Calculated properties

When MoTlOCl4 (C2) is calculated with r2SCAN+rVV10 (remark: doubtful), the electron effective mass m* is 4.18 m_e.
When HfVS2Se2 (P-3m1, no. 164) (on the lattice of HfTaS2Se2) is calculated with r2SCAN+rVV10, the near-Fermi-level density of states (DOS, window half-width ≈ 0.2 eV) is 0.283 states/eV per atom, the DOS spin polarization near EF is 84.71 %, the elastic stiffness coefficient c11 is 85.18 GPa, the elastic stiffness coefficient c12 is 60.63 GPa, the elastic stiffness coefficient c13 is 5.45 GPa and the elastic stiffness coefficient c33 is 27.96 GPa.
We ran MACE-MPA-0 (machine-learned potential) on NiIn2O4 (Imma) and found that its average volume per atom is 13.0 Å³/atom.
As measured, Ba2FeF6 (I4/mmm) has an ordered moment of 3.46 μB (for Fe, 4.2 K). We ran HSE06 on Ba2FeF6 (I4/mmm, no. 139) and found that its largest single-site spin moment (m_max) is 3.719 μ_B.
We ran PBEsol on Sc2SbSe (R-3m, no. 166) (on the lattice of Sc2SbTe) and found that its θD^el is 298.5 K.
We ran PBEsol on TaRu4Au (F-43m, no. 216) and found that its average volume per atom is 15.1 Å³/atom.
We ran rVV10 on C2H4N2Te2 (P2_1/c, no. 14) (on the lattice of C2H4N2Se2) and found that its electron effective mass m* is 0.89 m_e.
We ran HSE06 on MgZrN2 (I4_1/amd, no. 141) and found that its computed bandgap is 1.59 eV.
We ran rVV10 on C12H16Cl2AuN4O2 (P-1) (-0.8% biaxial strain in the (001) plane) (remark: doubtful: the average over energy may be far from the value at the Fermi level itself, and can even change the other way) and found that its near-Fermi-level density of states (DOS, window half-width ≈ 0.4 eV) is 0.074 states/eV per atom.
When TiGaBr6 (R-3, no. 148) is calculated with r2SCAN, the K0 is 27 GPa.
When CdNiO2 (Pmmm, no. 47) is calculated with HSE06, the largest single-site spin moment (m_max) is 1.742 μ_B.
When Cs2NaNbOF5 (I4mm) (+1% uniaxial strain along [110], other dimensions held) is calculated with r2SCAN, the computed bandgap is 0.00 eV.
We ran r2SCAN on LuCrO4 (C2/c, no. 15) (on the lattice of LuMoO4) and found that its mean nearest-neighbor separation is 1.829 angstrom and its ⟨d⟩ from the Cr site to its 4 NNs is 1.737 angstrom.
When MoWCo3 (Cc, no. 9) is calculated with HSE06 (remark: doubtful: it includes the strain energy of another functional's geometry), the enthalpy of formation is 0.63 eV/atom.
We ran MS1 on alpha-WB (-0.5% biaxial strain in the (110) plane) and found that its near-Fermi-level density of states (DOS, window half-width ≈ 0.2 eV) is 0.288 states/eV per atom.
We ran mBJ on SrCaP4O8 (Cm, no. 8) and found that its median ħω of optical transitions is 10.21 eV.